amorphous InGaZnO4 of low density (5.53 g/cm³), In atom (neighbours O at 2.09, 2.13, 2.18, 2.18, 2.19 and 2.19 Å; nearest metal Zn at 2.96 Å; 4.18 Å from the defect) at interstitial H (charge 0; as H on metal; nearest metals Zn at 1.7 Å, Zn at 1.8 Å, Ga at 2.6 Å, Ga at 3.3 Å and Zn at 3.3 Å) / HSE06 on r2SCAN geometries (remark: a learned potential made the glass; this method's Ga and In couplings were 30 to 70% too small in two measured radicals; the isotropic part lacks core polarization; this form is never the stable one in HSE06) / isotropic ¹¹⁵In hyperfine coupling: -86.8 MHz / principal ¹¹⁵In hyperfine value (smallest in size): -73.9 MHz / principal ¹¹⁵In hyperfine value (middle in size): -91.8 MHz / principal ¹¹⁵In hyperfine value (largest in size): -94.8 MHz
O vacancy with added N near the amorphous Al₂O₃/amorphous InGa₃Zn₂O₈ interface, at a depth of 0.4 Å in amorphous Al₂O₃ from interface 2 / DFT (r2SCAN) (remark: one site in one model; includes a wider rearrangement of the stack; a lower structure may be missing; not checked against measurements) / binding energy (positive if bound) relative to a free N atom (charge +2 before and after): 3.56 eV / binding energy (positive if bound) relative to a free N atom (Fermi level at the CBM of amorphous InGa3Zn2O8): 4.24 eV
amorphous phase of In-Ga-Zn-O with 3:1:2 cation stoichiometry, O atom (bonded to 1 In and 2 Ga; 3.11 Å from the defect) at an O vacancy (charge +2; the missing O was bonded to 1 In, 1 Ga and 2 Zn; nearest metals Zn at 2.3 Å, In at 2.7 Å, Zn at 2.7 Å, Ga at 2.9 Å and Ga at 3.3 Å) / DFT (r2SCAN) (remark: not checked against measurements; a learned potential made the glass; without the cell's charged background, about 0.2 eV higher per unit of positive charge; with the core hole its sign may differ) / initial-state O 1s binding-energy shift (relative to its element's mean in the defect-free film): 0.14 eV / initial-state O 1s binding-energy shift (relative to the same atom without the defect): -0.13 eV
gas-phase DI channel e⁻ + PdOCl → 2e⁻ + PdCl⁺ + O / r2SCAN-D4//ωB97X-D3(BJ) (remark: not checked against measurements) / thermochemical threshold energy at 0 K: 12.79 eV